{"compound": "O vacancy with added OH near the interface of nitrided SiO2 on the polar faces of 4H-SiC", "system": "nitrided SiO2/4H-SiC(0001) Si-face interface 1, 0.9 Å into the amorphous SiO2", "method": "TASK", "remark": "one site in one model; a lower structure may be missing; the same calculation in HSE06 missed its lab check", "position of the +1/-1 charge transition level relative to the valence-band maximum of 4H-SiC [eV]": 2.66}